According to r2SCAN on r2SCAN+rVV10 geometries, a Hf atom (in C9H24HfN3; bonded to 3 N, and to 2 O of the surface) of reacted Hf(NEtMe)4 (split into C9H24HfN3 (on Mo and O) and C3H8N (on Mo)) on 0.5 ML O(3-fold hollow)/Mo(110)-(2×1) (θ = 0.55 nm⁻²) (remark: other products may be lower) has a ground-state Bader charge of Hf of 2.39 e, a Hf Bader charge (core-hole state, incl. hole charge) of 2.31 e and a Bader electrons gained by the adsorbate upon core-hole creation (overestimates the charge transfer) of 0.76.
According to r2SCAN on r2SCAN+rVV10 geometries, a surface Hf atom (bonded to 6 O, and to Cl of the adsorbate; 1.1 Å below the adsorbate-free surface's top heavy atom) beside the adsorbed product of the step O-H* + Si2Cl6 → O-Si(SiCl3)Cl2* + HCl (SiCl3 = trichlorosilyl) on HfO₂(001) (monoclinic, hydroxylated, bridging OH at 7.6 nm⁻²) (θ = 0.95 nm⁻²) (remark: the product may have lower forms) has a ground-state Bader charge of Hf of 2.62 e and a Hf Bader charge (core-hole state, incl. hole charge) of 2.76 e.
According to r2SCAN on r2SCAN+rVV10 geometries, a Hf atom (in C7H11HfN; bonded to N and 5 C, and to 2 O of the surface) of the adsorbed product of the step O-H* + O-Hf(C5H5)(NMe2)2* → (O)2Hf(C5H5)(NMe2)* + HNMe2 (earlier: HfCp(NMe2)3 binds at O-H and loses NMe2 as HNMe2) on hydroxylated (0001) surface of hexagonal La₂O₃ with 10.0 OH groups per nm² (θ = 0.83 nm⁻²) (remark: one of several forms of this termination; the surface is metastable, as it has a lower form; the product may have lower forms) has a ground-state Bader charge of Hf of 2.32 e.
At the r²SCAN level, a Hf-on-Nb substitution in Nb₄N₃ [I4/mmm] (most stable of the symmetry-inequivalent sites) shows a Hf Bader charge of 1.94 e, a magnetic moment on the Hf atom of 0 μ_B, a trace of the relaxation volume tensor of 2.2 Å^3 and a d_min(Hf-N) of 2.19 angstrom.
According to r2SCAN on r2SCAN+rVV10 geometries, a Hf atom (bonded to 4 N, and to 2 O of the surface) of intact adsorbed Hf(NMe2)4 on bare β-Ga₂O₃ (010) surface (θ = 0.73 nm⁻²) (remark: the surface is metastable, as it has a lower form; partly dissociated, with a bond stretched by over 18%; a bond of the surface opens) has a ground-state Bader charge of Hf of 2.50 e, a Hf Bader charge (core-hole state, incl. hole charge) of 2.49 e and a Bader electrons gained by the adsorbate upon core-hole creation (overestimates the charge transfer) of 0.38.
At the r²SCAN level, a Hf atom (bonded to 7 O at 2.02 to 2.55 Å and 1 Cl at 2.63 Å; bonded to the added Cl; 3.1 Å into the amorphous HfO2 from the electrode's outer plane) at Cl on O's site (1.9 Å into the amorphous HfO2 from the electrode's outer plane) in a stack of Ti₃AlC(001)/a-HfO₂/Ti₃AlC(001) MIM structure (remark: one small model of the interface; the stack's own moments are left out) shows a ground-state Bader charge of Hf of 2.67 e and a number of screening electrons drawn onto the core-hole atom in states within roughly 1 eV of the Fermi energy of 0.54.
According to r2SCAN on r2SCAN+rVV10 geometries, a Hf atom (in Cl3Hf; bonded to 3 Cl, and to 3 Ta of the surface) of the adsorbed product of the step HfCl4 → HfCl3* + Cl* on bare Ta(110) (coverage 0.81 per nm²) (remark: the product may have lower forms) has a ground-state Bader charge of Hf of 1.30 e, a Hf Bader charge (core-hole state, incl. hole charge) of 0.81 e and a Bader electrons gained by the adsorbate upon core-hole creation (overestimates the charge transfer) of 1.38.
According to r²SCAN, substitutional Hf on the W site in amorphous WSi₂ (averaged over the different sites) (remark: a learned potential made the glass) has a q_Bader(Hf) of 1.39 e, an atoms-in-molecules (AIM) volume of Hf of 12.7 Å^3, a magnetic moment on Hf of 0 μ_B and a distance between Hf and the closest atom of 2.58 angstrom.